When Al4ScY3O12 [Pm, no. 6] is calculated with SevenNet-0 (machine-learned potential), the volume is 10.3 Å3/atom.
We ran r²SCAN+D3(BJ) on a free-standing 2D crystal of Sb2SSe2 [R-3m, no. 166] (2 layers) and found that its ionization potential is 5.33 eV.
We ran MACE-MPA-0+D3(BJ) (machine-learned potential) on gamma-indium monoselenide [R3m, no. 160] and found that its volume is 30.2 Å3/atom.
When yttrium-site zirconium (Zr_Y) in Ag5Y2Mg [I4/mmm, no. 139] (1 in 8) is calculated with MACE-MPA-0 (machine-learned potential), the ΔE_sub is 0.83 eV.